- defect complex of C_O and F near the interface of amorphous SiO2 on amorphous InGaZnO4, 5.4 Å into the amorphous InGaZnO4 from interface 1: HSE06 (remark: one site in one model; shallow levels aren't counted; includes a wider rearrangement of the stack) stable charge state q for any EF in the a-InGaZnO4 gap 5 e